Formula, Symmetry, Case, Theory, Remark, Result
NiAs-type PtSb, P63/mmc, r2SCAN structure, PBEsol + Boltzmann transport with a constant mean free path, the same calculation in r2SCAN missed its lab check, "ordinary Hall coefficient R0 at 295 K in a weak field parallel to a (negative for electron-like carriers) -1.01 ×10⁻¹⁰ m³/C; normal Hall coefficient at 295 K in a weak magnetic field parallel to c (negative for n-type conduction) -1.97 ×10⁻¹⁰ m³/C; ordinary Hall effect (OHE) coefficient averaged over orientations at 295 K (weak field, negative for electrons) -1.33 ×10⁻¹⁰ m³/C"
TiOsGe (titanium osmium germanide), Ima2, r2SCAN-optimized geometry with lattice parameters c < a < b, PBEsol + Boltzmann transport with a constant relaxation time, the same calculation in r2SCAN missed its lab check on Hall coefficients for a constant mean free path; the mean Hall coefficient's sign depends on the scattering that is assumed; so anisotropic that a polycrystal's value can lie far from the mean, "ordinary Hall coefficient R0 at 295 K in a weak field parallel to a (negative for electron-like carriers) -7.75 ×10⁻¹⁰ m³/C; ordinary Hall coefficient for B ∥ b and ωcτ ≪ 1 at 295 K (RH < 0 for electrons) 3.93 ×10⁻¹⁰ m³/C; normal Hall coefficient at 295 K in a weak magnetic field parallel to c (negative for n-type conduction) -3.88 ×10⁻¹⁰ m³/C; ordinary Hall effect (OHE) coefficient averaged over orientations at 295 K (weak field, negative for electrons) -2.57 ×10⁻¹⁰ m³/C"
Pd7Se2 (palladium selenide), P21/c, "structure optimized with r2SCAN, axes chosen so that c > a > b", HSE06 + Boltzmann transport with a constant mean free path, the same calculation in r2SCAN missed its lab check; the mean Hall coefficient's sign depends on the scattering that is assumed, "ordinary Hall effect (OHE) coefficient averaged over orientations at 295 K (weak field, negative for electrons) -0.267 ×10⁻¹⁰ m³/C"
LaRuGe3 (lanthanum ruthenium germanide), I4mm, geometry optimized at the r²SCAN level, r2SCAN + spin-orbit coupling + Boltzmann transport with a constant mean free path, the same calculation in r2SCAN missed its lab check, "ordinary Hall coefficient R0 at 295 K in a weak field parallel to a (negative for electron-like carriers) 0.124 ×10⁻¹⁰ m³/C; normal Hall coefficient at 295 K in a weak magnetic field parallel to c (negative for n-type conduction) 1.79 ×10⁻¹⁰ m³/C; ordinary Hall effect (OHE) coefficient averaged over orientations at 295 K (weak field, negative for electrons) 0.680 ×10⁻¹⁰ m³/C"
Li2BaSi (lithium barium silicide), Pmmn, "r²SCAN meta-GGA geometry, axes labelled b, c, a from longest to shortest", HSE06 + Boltzmann transport with a constant mean free path, "the same calculation in r2SCAN missed its lab check; its Fermi surface is small, so slight doping could change this greatly; the mean Hall coefficient's sign depends on the scattering that is assumed; so anisotropic that a polycrystal's value can lie far from the mean", "ordinary Hall coefficient R0 at 295 K in a weak field parallel to a (negative for electron-like carriers) -207 ×10⁻¹⁰ m³/C; ordinary Hall coefficient for B ∥ b and ωcτ ≪ 1 at 295 K (RH < 0 for electrons) -307 ×10⁻¹⁰ m³/C; normal Hall coefficient at 295 K in a weak magnetic field parallel to c (negative for n-type conduction) 667 ×10⁻¹⁰ m³/C; ordinary Hall effect (OHE) coefficient averaged over orientations at 295 K (weak field, negative for electrons) 50.9 ×10⁻¹⁰ m³/C"
D03 Cu3Al, -, geometry optimized at the r²SCAN level, LAK + Boltzmann transport with a constant relaxation time, the same calculation in r2SCAN missed its lab check on Hall coefficients for a constant mean free path; the lattice has imaginary phonons at 295 K in one or more functionals, low-field ordinary Hall constant at 295 K (positive if hole-like) 0.270 ×10⁻¹⁰ m³/C
ordered PtCd0.5Zn0.5, P4/mmm, geometry optimized at the r²SCAN level, PBEsol + Boltzmann transport with a constant mean free path, the same calculation in r2SCAN missed its lab check, "ordinary Hall coefficient R0 at 295 K in a weak field parallel to a (negative for electron-like carriers) 0.270 ×10⁻¹⁰ m³/C; normal Hall coefficient at 295 K in a weak magnetic field parallel to c (negative for n-type conduction) 3.87 ×10⁻¹⁰ m³/C; ordinary Hall effect (OHE) coefficient averaged over orientations at 295 K (weak field, negative for electrons) 1.47 ×10⁻¹⁰ m³/C"
Ag3Sb (silver antimonide), Pmmn, "r²SCAN meta-GGA geometry, axes labelled b, c, a from longest to shortest", PBEsol + Boltzmann transport with a constant relaxation time, the same calculation in r2SCAN missed its lab check on Hall coefficients for a constant mean free path; a component's sign depends on the scattering that is assumed, "ordinary Hall coefficient R0 at 295 K in a weak field parallel to a (negative for electron-like carriers) -6.55 ×10⁻¹⁰ m³/C; ordinary Hall coefficient for B ∥ b and ωcτ ≪ 1 at 295 K (RH < 0 for electrons) -0.535 ×10⁻¹⁰ m³/C; normal Hall coefficient at 295 K in a weak magnetic field parallel to c (negative for n-type conduction) -1.98 ×10⁻¹⁰ m³/C; ordinary Hall effect (OHE) coefficient averaged over orientations at 295 K (weak field, negative for electrons) -3.02 ×10⁻¹⁰ m³/C"
Mg2Ir5GeB2, P4/mbm, geometry optimized at the r²SCAN level, r2SCAN + spin-orbit coupling + Boltzmann transport with a constant relaxation time, the same calculation in r2SCAN missed its lab check on Hall coefficients for a constant mean free path; a component's sign depends on the scattering that is assumed; so anisotropic that a polycrystal's value can lie far from the mean, "ordinary Hall coefficient R0 at 295 K in a weak field parallel to a (negative for electron-like carriers) 3.11 ×10⁻¹⁰ m³/C; normal Hall coefficient at 295 K in a weak magnetic field parallel to c (negative for n-type conduction) 12.8 ×10⁻¹⁰ m³/C; ordinary Hall effect (OHE) coefficient averaged over orientations at 295 K (weak field, negative for electrons) 6.33 ×10⁻¹⁰ m³/C"
Li-Pt compound LiPt7, Fm-3m, geometry optimized at the r²SCAN level, r2SCAN + spin-orbit coupling + Boltzmann transport with a constant relaxation time, the same calculation in r2SCAN missed its lab check on Hall coefficients for a constant mean free path; the mean Hall coefficient's sign depends on the scattering that is assumed, low-field ordinary Hall constant at 295 K (positive if hole-like) 0.133 ×10⁻¹⁰ m³/C
Li-Pt-Ga compound LiPtGa2, Fm-3m, geometry optimized at the r²SCAN level, r2SCAN + spin-orbit coupling + Boltzmann transport with a constant mean free path, the same calculation in r2SCAN missed its lab check, low-field ordinary Hall constant at 295 K (positive if hole-like) 2.41 ×10⁻¹⁰ m³/C
η-Nb3Ni2Si, -, geometry optimized at the r²SCAN level, HSE06 + Boltzmann transport with a constant relaxation time, the same calculation in r2SCAN missed its lab check on Hall coefficients for a constant mean free path; may not be converged, low-field ordinary Hall constant at 295 K (positive if hole-like) 1.99 ×10⁻¹⁰ m³/C
HfCo3B2 (hafnium cobalt boride), P6/mmm, geometry optimized at the r²SCAN level, r2SCAN + Boltzmann transport with a constant relaxation time, this method missed its lab check on Hall coefficients for a constant mean free path; the lattice has imaginary phonons at 295 K in one or more functionals; so anisotropic that a polycrystal's value can lie far from the mean, "ordinary Hall coefficient R0 at 295 K in a weak field parallel to a (negative for electron-like carriers) 1.09 ×10⁻¹⁰ m³/C; normal Hall coefficient at 295 K in a weak magnetic field parallel to c (negative for n-type conduction) -1.75 ×10⁻¹⁰ m³/C; ordinary Hall effect (OHE) coefficient averaged over orientations at 295 K (weak field, negative for electrons) 0.142 ×10⁻¹⁰ m³/C"
Ni-Hg compound NiHg4, Im-3m, geometry optimized at the r²SCAN level, PBEsol + Boltzmann transport with a constant mean free path, the same calculation in r2SCAN missed its lab check, low-field ordinary Hall constant at 295 K (positive if hole-like) 6.68 ×10⁻¹⁰ m³/C
LaCoGe3 (lanthanum cobalt germanide), I4mm, geometry optimized at the r²SCAN level, LAK + Boltzmann transport with a constant mean free path, the same calculation in r2SCAN missed its lab check, "ordinary Hall coefficient R0 at 295 K in a weak field parallel to a (negative for electron-like carriers) 0.419 ×10⁻¹⁰ m³/C; normal Hall coefficient at 295 K in a weak magnetic field parallel to c (negative for n-type conduction) 1.04 ×10⁻¹⁰ m³/C; ordinary Hall effect (OHE) coefficient averaged over orientations at 295 K (weak field, negative for electrons) 0.626 ×10⁻¹⁰ m³/C"
BaNi2Ge2 (barium nickel germanide), I4/mmm, geometry optimized at the r²SCAN level, HSE06 + Boltzmann transport with a constant relaxation time, the same calculation in r2SCAN missed its lab check on Hall coefficients for a constant mean free path; so anisotropic that a polycrystal's value can lie far from the mean, "ordinary Hall coefficient R0 at 295 K in a weak field parallel to a (negative for electron-like carriers) 1.72 ×10⁻¹⁰ m³/C; normal Hall coefficient at 295 K in a weak magnetic field parallel to c (negative for n-type conduction) 1.15 ×10⁻¹⁰ m³/C; ordinary Hall effect (OHE) coefficient averaged over orientations at 295 K (weak field, negative for electrons) 1.53 ×10⁻¹⁰ m³/C"
Zr5AlSb3 (zirconium aluminum antimonide), P63/mcm, geometry optimized at the r²SCAN level, r2SCAN + Boltzmann transport with a constant relaxation time, this method missed its lab check on Hall coefficients for a constant mean free path, "ordinary Hall coefficient R0 at 295 K in a weak field parallel to a (negative for electron-like carriers) 0.329 ×10⁻¹⁰ m³/C; normal Hall coefficient at 295 K in a weak magnetic field parallel to c (negative for n-type conduction) -9.93 ×10⁻¹⁰ m³/C; ordinary Hall effect (OHE) coefficient averaged over orientations at 295 K (weak field, negative for electrons) -3.09 ×10⁻¹⁰ m³/C"
face-centered tetragonal indium metal, -, geometry optimized at the r²SCAN level, HSE06 + Boltzmann transport with a constant mean free path, the same calculation in r2SCAN missed its lab check; the mean Hall coefficient's sign depends on the scattering that is assumed, "ordinary Hall coefficient R0 at 295 K in a weak field parallel to a (negative for electron-like carriers) -0.310 ×10⁻¹⁰ m³/C; normal Hall coefficient at 295 K in a weak magnetic field parallel to c (negative for n-type conduction) 0.963 ×10⁻¹⁰ m³/C; ordinary Hall effect (OHE) coefficient averaged over orientations at 295 K (weak field, negative for electrons) 0.115 ×10⁻¹⁰ m³/C"
HfIr3B4 (hafnium iridium boride), P63/m, geometry optimized at the r²SCAN level, r2SCAN + Boltzmann transport with a constant mean free path, this method missed its lab check; so anisotropic that a polycrystal's value can lie far from the mean, "ordinary Hall coefficient R0 at 295 K in a weak field parallel to a (negative for electron-like carriers) -6.98 ×10⁻¹⁰ m³/C; normal Hall coefficient at 295 K in a weak magnetic field parallel to c (negative for n-type conduction) 0.357 ×10⁻¹⁰ m³/C; ordinary Hall effect (OHE) coefficient averaged over orientations at 295 K (weak field, negative for electrons) -4.54 ×10⁻¹⁰ m³/C"
ScPtZn, Cmcm, "r2SCAN structure, axes a < c < b", r2SCAN + Boltzmann transport with a constant mean free path, "this method missed its lab check; a component's sign depends on the scattering that is assumed; the bands' parts of the mean Hall coefficient nearly cancel, so unequal scattering could change even its sign", "ordinary Hall coefficient R0 at 295 K in a weak field parallel to a (negative for electron-like carriers) -0.138 ×10⁻¹⁰ m³/C; ordinary Hall coefficient for B ∥ b and ωcτ ≪ 1 at 295 K (RH < 0 for electrons) 0.905 ×10⁻¹⁰ m³/C; normal Hall coefficient at 295 K in a weak magnetic field parallel to c (negative for n-type conduction) -0.095 ×10⁻¹⁰ m³/C; ordinary Hall effect (OHE) coefficient averaged over orientations at 295 K (weak field, negative for electrons) 0.224 ×10⁻¹⁰ m³/C"
Sc3RuC4 (scandium ruthenium carbide), C2/m, r2SCAN-optimized geometry with lattice parameters b < c < a, r2SCAN + Boltzmann transport with a constant mean free path, "this method missed its lab check; the mean Hall coefficient's sign depends on the scattering that is assumed; the bands' parts of the mean Hall coefficient nearly cancel, so unequal scattering could change even its sign; so anisotropic that a polycrystal's value can lie far from the mean", "ordinary Hall effect (OHE) coefficient averaged over orientations at 295 K (weak field, negative for electrons) -1.32 ×10⁻¹⁰ m³/C"
ZrSb (zirconium antimonide), P213, geometry optimized at the r²SCAN level, LAK + Boltzmann transport with a constant mean free path, the same calculation in r2SCAN missed its lab check; the mean Hall coefficient's sign depends on the scattering that is assumed, low-field ordinary Hall constant at 295 K (positive if hole-like) 0.965 ×10⁻¹⁰ m³/C
FeSi-type PtAl, -, geometry optimized at the r²SCAN level, HSE06 + Boltzmann transport with a constant mean free path, the same calculation in r2SCAN missed its lab check, low-field ordinary Hall constant at 295 K (positive if hole-like) 15.6 ×10⁻¹⁰ m³/C
Li-Rh-Al compound LiRhAl2, Fm-3m, geometry optimized at the r²SCAN level, r2SCAN + Boltzmann transport with a constant relaxation time, this method missed its lab check on Hall coefficients for a constant mean free path, low-field ordinary Hall constant at 295 K (positive if hole-like) 0.715 ×10⁻¹⁰ m³/C
Sr-Au-In compound SrAu3In3, Pmmn, "crystal structure from r²SCAN, cell edges a, b, c in order of increasing length", r2SCAN + Boltzmann transport with a constant mean free path, this method missed its lab check; a component's sign depends on the scattering that is assumed, "ordinary Hall coefficient R0 at 295 K in a weak field parallel to a (negative for electron-like carriers) 1.12 ×10⁻¹⁰ m³/C; ordinary Hall coefficient for B ∥ b and ωcτ ≪ 1 at 295 K (RH < 0 for electrons) 2.11 ×10⁻¹⁰ m³/C; normal Hall coefficient at 295 K in a weak magnetic field parallel to c (negative for n-type conduction) 1.45 ×10⁻¹⁰ m³/C; ordinary Hall effect (OHE) coefficient averaged over orientations at 295 K (weak field, negative for electrons) 1.56 ×10⁻¹⁰ m³/C"
GaNb4S8 (gallium niobium sulfide), F-43m, geometry optimized at the r²SCAN level, r2SCAN + spin-orbit coupling + Boltzmann transport with a constant mean free path, the same calculation in r2SCAN missed its lab check, low-field ordinary Hall constant at 295 K (positive if hole-like) -9.81 ×10⁻¹⁰ m³/C
Lu5Au2Te2, Cmce, "r2SCAN structure, axes b < c < a", PBEsol + Boltzmann transport with a constant relaxation time, "the same calculation in r2SCAN missed its lab check on Hall coefficients for a constant mean free path; without dispersion, so weakly bound layers or chains may lie too far apart; so anisotropic that a polycrystal's value can lie far from the mean", "ordinary Hall coefficient R0 at 295 K in a weak field parallel to a (negative for electron-like carriers) 8.70 ×10⁻¹⁰ m³/C; ordinary Hall coefficient for B ∥ b and ωcτ ≪ 1 at 295 K (RH < 0 for electrons) -4.39 ×10⁻¹⁰ m³/C; normal Hall coefficient at 295 K in a weak magnetic field parallel to c (negative for n-type conduction) 9.37 ×10⁻¹⁰ m³/C; ordinary Hall effect (OHE) coefficient averaged over orientations at 295 K (weak field, negative for electrons) 4.56 ×10⁻¹⁰ m³/C"
1T-hafnium(IV) telluride, -, geometry optimized at the r²SCAN level, r2SCAN + spin-orbit coupling + Boltzmann transport with a constant relaxation time, "the same calculation in r2SCAN missed its lab check on Hall coefficients for a constant mean free path; without dispersion, so weakly bound layers or chains may lie too far apart; it has a gap, or nearly one, in some functional, so may be no metal; the lattice has imaginary phonons at 295 K in one or more functionals; the mean Hall coefficient's sign depends on the scattering that is assumed; so anisotropic that a polycrystal's value can lie far from the mean", "ordinary Hall coefficient R0 at 295 K in a weak field parallel to a (negative for electron-like carriers) -52.3 ×10⁻¹⁰ m³/C; normal Hall coefficient at 295 K in a weak magnetic field parallel to c (negative for n-type conduction) 116 ×10⁻¹⁰ m³/C; ordinary Hall effect (OHE) coefficient averaged over orientations at 295 K (weak field, negative for electrons) 3.71 ×10⁻¹⁰ m³/C"
Zr2Al4C5 (zirconium aluminum carbide), R-3m, geometry optimized at the r²SCAN level, r2SCAN + Boltzmann transport with a constant relaxation time, this method missed its lab check on Hall coefficients for a constant mean free path; so anisotropic that a polycrystal's value can lie far from the mean, "ordinary Hall coefficient R0 at 295 K in a weak field parallel to a (negative for electron-like carriers) 9.17 ×10⁻¹⁰ m³/C; normal Hall coefficient at 295 K in a weak magnetic field parallel to c (negative for n-type conduction) -8.78 ×10⁻¹⁰ m³/C; ordinary Hall effect (OHE) coefficient averaged over orientations at 295 K (weak field, negative for electrons) 3.18 ×10⁻¹⁰ m³/C"
TaPt3, Pmmn, "r2SCAN structure, axes a < c < b", HSE06 + Boltzmann transport with a constant relaxation time, the same calculation in r2SCAN missed its lab check on Hall coefficients for a constant mean free path; so anisotropic that a polycrystal's value can lie far from the mean, "ordinary Hall coefficient R0 at 295 K in a weak field parallel to a (negative for electron-like carriers) 7.56 ×10⁻¹⁰ m³/C; ordinary Hall coefficient for B ∥ b and ωcτ ≪ 1 at 295 K (RH < 0 for electrons) 1.66 ×10⁻¹⁰ m³/C; normal Hall coefficient at 295 K in a weak magnetic field parallel to c (negative for n-type conduction) 2.31 ×10⁻¹⁰ m³/C; ordinary Hall effect (OHE) coefficient averaged over orientations at 295 K (weak field, negative for electrons) 3.84 ×10⁻¹⁰ m³/C"
LaOs2B2 (lanthanum osmium boride), Fddd, "crystal structure from r²SCAN, cell edges a, b, c in order of increasing length", LAK + Boltzmann transport with a constant mean free path, the same calculation in r2SCAN missed its lab check; the mean Hall coefficient's sign depends on the scattering that is assumed; so anisotropic that a polycrystal's value can lie far from the mean, "ordinary Hall coefficient R0 at 295 K in a weak field parallel to a (negative for electron-like carriers) -0.679 ×10⁻¹⁰ m³/C; ordinary Hall coefficient for B ∥ b and ωcτ ≪ 1 at 295 K (RH < 0 for electrons) 1.34 ×10⁻¹⁰ m³/C; normal Hall coefficient at 295 K in a weak magnetic field parallel to c (negative for n-type conduction) 3.16 ×10⁻¹⁰ m³/C; ordinary Hall effect (OHE) coefficient averaged over orientations at 295 K (weak field, negative for electrons) 1.27 ×10⁻¹⁰ m³/C"
Lu-Pd-Ga compound Lu4PdGa12, Im-3m, geometry optimized at the r²SCAN level, r2SCAN + Boltzmann transport with a constant relaxation time, this method missed its lab check on Hall coefficients for a constant mean free path, low-field ordinary Hall constant at 295 K (positive if hole-like) 1.46 ×10⁻¹⁰ m³/C